DFT results

r2SCAN gives La2Pd6AlB (R-3m) an E_f of -0.77 eV atom⁻¹. r2SCAN gives Y2MgNi3Ge4 (P-4m2) a calculated bandgap of 0.00 eV. r2SCAN gives Mn2Pt5Cu (I4/mmm) an interband ε2 at 3 eV of 18 and an interband ε2 at 5 eV of 5.3. r2SCAN+U gives MgNiO7P2 (No. 2) a Pugh's ductility index (B/G) of 1.89, a longitudinal sound velocity of 7.55 km/s, a vt of 4.20 km/s, an average elastic wave velocity vm of 4.68 km/s, a ΘD of 630 K and a κL,min of 1.8 W/mK.